Computed values

[r2SCAN meta-GGA] Pt2Ag3Au3 in Fmmm (remark: doubtful: the cell and its end members may not have kept one structure): E_mix (ref. PtAg3 and PtAu3, both Pm-3m) = -44.31 meV per atom